Simulation summary

formula  symmetry  method  L* value  a* (CIELAB colour)  color parameter b*  CIE 1976 a,b chroma
LaPd₂ZnAl  P4/nmm  r²SCAN  82  -6  12  13